{"formula": "a single W adatom on Ru(0001) with Mg in a quarter of its top layer", "xc": "r²SCAN+rVV10", "remark": "this method missed its lab check on metal adatoms; the slab's magnetism may be an artefact; the added element's arrangement is assumed", "ΔE_ads from the free atom (negative = exothermic) [eV]": -7.251}
{"formula": "a single Al adatom on W(110) under 3% of biaxial compression", "xc": "RPBE", "remark": "the same calculation in r2SCAN+rVV10 missed its lab check on metal adatoms", "ΔE_ads from the free atom (negative = exothermic) [eV]": -3.450}